First-principles data

We ran HSE06 on TlBe2PuF8 (R-3, No. 148) and found that its theoretical least direct gap is 3.80 eV.

When UB2 (P6/mmm) is calculated with r2SCAN, the mean Bader charge (U) is 1.18 e and the mean Bader charge (B) is -0.59 e.

When Cs4CaHg3F12 (Im-3m, No. 229) is calculated with HSE06, the theoretical band gap is 3.21 eV.

We ran r2SCAN on Sc7Sn (Fm-3m, No. 225) and found that its largest spin moment within a sphere is 0.49 μB.

We ran HSE06 on Sr6GaN5 (P63/mcm, No. 193) and found that its theoretical least direct gap is 1.16 eV and its theoretical band gap with spin-orbit coupling is 1.16 eV.

We ran r2SCAN on Na3Y3IrO8 (R-3m, No. 166) and found that its volume is 13.9 Å³ per atom.

We ran r2SCAN on K2IrTa3O12 (R-3m, No. 166) and found that its theoretical band gap with spin-orbit coupling is 0.00 eV.

We ran r2SCAN on ZrIr4Si2 (Pnma, No. 62) and found that its plasma frequency is 2.21 eV, its rms Fermi velocity is 2.35 ×10⁵ m/s, its resistivity times mean free path is 27.5 ×10⁻¹⁶ Ω m², its lowest plasma frequency is 1.58 eV, its highest plasma frequency is 2.46 eV and its resistivity times mean free path along best axis is 20.7 ×10⁻¹⁶ Ω m².

We ran r2SCAN on Gd2Ir2Be (Immm) and found that its sizes of spin moments (with spin-orbit coupling, Gd) is 7.07 μB and its net spin moment (with spin-orbit coupling) is 14.49 μB per formula unit.

We ran r2SCAN+rVV10 shifted to the HSE06 gap on Cs2RhBr2F4 (I4/mmm) and found that its theoretical onset above band gap is 1.66 eV, its onset of direct absorption at 10 per μm is 3.57 eV, its direct absorption at 589 nm is 0.50 per μm and its efficiency of an ideal solar cell 0.5 μm thick by direct absorption is 5.1 %.

When Sc2HfZn6 (P6/mmm, No. 191) is calculated with r2SCAN, the energy of formation is -0.36 eV per atom.

We ran r2SCAN+rVV10 shifted to the HSE06 gap on Zn(NO3)2 (zinc nitrate) (R3, No. 146) and found that its onset of direct absorption at 1 per μm is 4.63 eV, its theoretical onset above band gap is 1.11 eV, its onset of direct absorption at 10 per μm is 4.67 eV, its direct absorption at 589 nm is 0.00 per μm and its efficiency of an ideal solar cell 0.5 μm thick by direct absorption is 0.0 %.

We ran r2SCAN on TaNb3W2Mo6 (Immm, No. 71) and found that its interband ε2 (0.5 eV) is 55, its interband ε2 (0.75 eV) is 42, its interband ε2 (1 eV) is 36, its interband ε2 (1.25 eV) is 36, its interband ε2 (1.5 eV) is 32 and its interband ε2 (2 eV) is 27.

When Li3Tl2Br5 (C2/m, No. 12) is calculated with r2SCAN+rVV10 shifted to the HSE06 gap, the refractive index at long wavelengths is 1.99, the electronic permittivity is 3.94, the refractive index at 589 nm is 2.05, the birefringence at long wavelengths is 0.036, the birefringence at 589 nm is 0.042 and the Abbe number is 21.

When TaNb4Ga3 (I4/mcm, No. 140) is calculated with r2SCAN, the interband ε2 (3 eV) is 19 and the interband ε2 (5 eV) is 9.5.

When 119Sn Mössbauer spectroscopy of Mg2Pd9Sn (I4mm, No. 107) is calculated with r2SCAN, the isomer shift against CaSnO3 or SnO2 (Sn) is 1.59 mm/s, the quadrupole splitting (Sn) is 0.14 mm/s, the field gradient Vzz (Sn) is -1.72 ×10²¹ V/m² and the field gradient's asymmetry (Sn) is 0.00.